First-principles data

DFT (r2SCAN) gives Ru4Zr3Y (R-3m) a cell volume per atom of 17.9 Å3/atom.

r²SCAN+rVV10 predicts that Hg2BrF (Cm) has a hole effective mass at 21 degrees from the direction perpendicular to the ab plane of 0.57 m0, a b-axis hole mass mh,b of 1.2 m0 and a hole effective mass along [10−1] of 2.4 m0.

r²SCAN+rVV10 gives C20H36N2O4 (P-1) a N 2p orbital occupancy per atom of 3.6 and a barycentre of the filled part of the N 2p band referenced to the valence band edge Ev of -4.12 eV.

DFT (r2SCAN) predicts that Pt2Rh5Mn (I4/mmm) has a Mn–Rh nearest-neighbor distance of 2.67 Å, a NN Rh–Rh separation of 2.67 Å and a NN Pt–Pt separation of 2.71 Å.

r²SCAN+U predicts that NiFr6Si2O8 (P-1) has a net magnetization of 0.00 μB/atom.

r²SCAN+U+rVV10 gives FeCu2Br6 (C2/c) a cell volume per atom of 27.8 Å3/atom.

r²SCAN+U gives PuTh2O6 (P-3m1) a net magnetization of 0.44 μB/atom.

DFT (r2SCAN) predicts that PtMgSm (P-62m) has an energy width ΔE of the hyperbolic window of 0.00 eV and an average interband ε₂ between 800 and 2500 nm of 39.

r²SCAN+rVV10 gives Mg4MnTe4S (I-4) a formation energy of -1.03 eV atom⁻¹.

hybrid DFT (HSE06) gives CoYNaCl6 (P-31c) a maximum absolute local magnetic moment on Co (atomic-sphere integration) of 2.70 μ_B.

r²SCAN+rVV10 gives C7H4O2SZn (C2/c) a mean Bader atomic volume of zinc of 11.3 Å^3, a mean Bader atomic volume of hydrogen of 7.2 Å^3, a mean Bader atomic volume of carbon of 10.5 Å^3, a mean Bader atomic volume of oxygen of 14.6 Å^3 and a mean Bader atomic volume of sulfur of 25.1 Å^3.

DFT (r2SCAN) gives Pd2SnTe (P-6m2) a plasma energy ħω_p of 4.93 eV, a vF,rms of 7.58 ×10⁵ m/s, a resistivity–mean free path product (ρλ) of 16.3 ×10⁻¹⁶ Ω m², an ωp,min of 4.48 eV, a largest intraband plasma frequency of 5.14 eV and a resistivity scaling figure of merit ρλ for the best axis of 15.2 ×10⁻¹⁶ Ω m².